Computed values

At the LDA level, a sheet of HfTa2Te6 in C2/m (2 layers) shows a computed band gap of 0.00 eV.
At the HSE06 level, a (11-20) film of MgIr2Zn6 (about 7 Å thick ({10-10} on the underlying hexagonal axes)) shows a computed band gap of 0.00 eV.